r2SCAN run on orthorhombic RuYB2 (space group #62), (101)-oriented surface finished: adsorption energy of whole H2O in r2SCAN = -0.94 eV
r2SCAN run on rhombohedral Ni2LaSi (space group #166), (10-14)-oriented surface finished: adsorption energy of whole H2O in r2SCAN = -0.87 eV
r2SCAN run on A15 Nb3Ge, (211)-oriented surface finished: adsorption energy of whole H2O in r2SCAN = -1.00 eV
r2SCAN run on cubic PtNi4U (space group #216), (111)-oriented surface finished: adsorption energy of whole H2O in r2SCAN = -0.76 eV
r2SCAN run on cubic Tl3Dy (space group #221), (111)-oriented surface finished: adsorption energy of whole H2O in r2SCAN = -0.88 eV
r2SCAN run on tetragonal Ti5Se4 (space group #87), (110)-oriented surface finished: adsorption energy of whole H2O in r2SCAN = -0.76 eV
r2SCAN run on orthorhombic Sn7Rh2Sr3 (space group #65), (151)-oriented surface finished: adsorption energy of whole H2O in r2SCAN = -0.81 eV
r2SCAN run on tetragonal Fe2HoGe2 (space group #139), (103)-oriented surface finished: adsorption energy of whole H2O in r2SCAN = -0.86 eV
r2SCAN run on trigonal Hg7Mg2 (space group #164), (10-11)-oriented surface finished: adsorption energy of whole H2O in r2SCAN = -0.72 eV
r2SCAN run on Zr4Rh2N (space group Fd-3m), (111) surface finished: adsorption energy of whole H2O in r2SCAN = -0.96 eV
r2SCAN run on MgZr3Zn4 (space group I4/mmm), (100) surface finished: adsorption energy of whole H2O in r2SCAN = -0.96 eV
r2SCAN run on tetragonal Sn3CdBa (space group #107), (100)-oriented surface finished: adsorption energy of whole H2O in r2SCAN = -0.64 eV